Calculations on Ge2N4Si [No. 11] (P = 4 GPa) with HSE06@PBE yield a calculated E_g of 4.67 eV. Calculations on ordered MgSn0.5Ge0.5O3 [No. 146] with DFT-PBEsol yield a bulk modulus B of 179 GPa. Calculations on Cr3GaO [No. 221] with SevenNet-l3i5 (machine-learned potential) (remark: without LO-TO splitting) yield a highest Γ-point phonon frequency of 524 cm⁻¹. Calculations on ScAg2Mg [Fm-3m] (-1.2% biaxial strain in the (110) plane) with DFT-PBEsol yield an average DOS within approximately ±0.2 eV of the Fermi level of 0.655 states/eV per atom, an average Fermi velocity of 5.238 10⁵ m/s, a strain energy per atom of 2.787 meV atom⁻¹ and a half-trace of the in-plane stress tensor (compression negative) of -2.020 GPa. With DFT-PBE, we obtain for Mo5N8Nb3 [No. 8] (uniaxial strain ε = -0.8% along [100]) a maximum distance from N to its first-shell neighbors of 2.224 Å and an average lateral strain of 0.199 %. Calculations on ordered Hf0.25Zr0.75O2 [No. 25] ([100]–[010] shear strain: +2.25%) with SevenNet-0 (machine-learned potential) yield a strain energy per atom of 2.644 meV atom⁻¹ and a σ_shear of 3.240 GPa. Calculations on Mo2N6VZr3 [No. 156] with DFT-r2SCAN yield an average DOS within approximately ±0.4 eV of the Fermi level of 0.413 states/eV per atom, a spin polarization ratio near the Fermi energy of 7.79 % and a largest local spin magnetic moment μ_spin of 0.992 μB. Calculations on NiPtSi2 [No. 31] with DFT-PBE yield an atomic volume of 13.9 Å3/atom. Calculations on manganese pyrophosphate [No. 14] ((001) biaxial strain, ε = +1.6%) with DFT-HSE06 (remark: not the ground state) yield a net spin moment of 0.91 μB per atom. Calculations on Co2FePd [No. 11] ((001) biaxial strain, ε = -2.25%) with DFT-r2SCAN yield a net spin moment of 1.71 μB per atom. With DFT-PBE, we obtain for LuO8Ta2Y [No. 3] an E_f of -3.25 eV/atom. Calculations on Hf2S10V2Zr [No. 160] with DFT-PBE yield a calculated E_g of 0.00 eV. With MACE-MPA-0+D3(BJ) (machine-learned potential), we obtain for C5SiN8 [R-3m] a C44 of 118.5 GPa, a Poisson's ratio (Voigt–Reuss–Hill average) of 0.290, a calculated Vickers hardness (empirical relation) of 22.58 GPa, a polycrystalline longitudinal sound velocity of 11.87 km/s, a polycrystalline transverse sound velocity of 6.454 km/s and a Debye characteristic temperature from elastic data of 1142 K. With PW91, we obtain for a sheet of SbGaSe2Te (+1% biaxial strain in its plane) a calculated E_g of 0.17 eV. With revPBE, we obtain for As4CoMn [No. 10] ((001) biaxial strain, ε = +2%) a net spin moment of 0.16 μB per atom. In experiments on unstrained ZnSe (zincblende), the electron mass is 0.17 m_e (density-of-states). With DFT-PBE, we obtain for 2H-zinc selenide ((0001) biaxial strain, ε = +1.5%) a m_e* of 0.09 m0.